First-principles data

According to LAK on r2SCAN geometries, an O atom (bonded to 3 In and 1 Ga; 2.89 Å from the defect) at an O vacancy holding one H (charge +1; as H on metal; the missing O was bonded to 1 In and 3 Ga; nearest metals Ga at 2.0 Å, Ga at 2.3 Å, Ga at 2.4 Å, In at 2.5 Å and Ga at 3.7 Å) in amorphous InGaZnO4 (remark: such values missed their lab check; a learned potential made the glass; the sign means little, as η is near 1) has a quadrupole coupling C_Q of ¹⁷O of -2.64 MHz.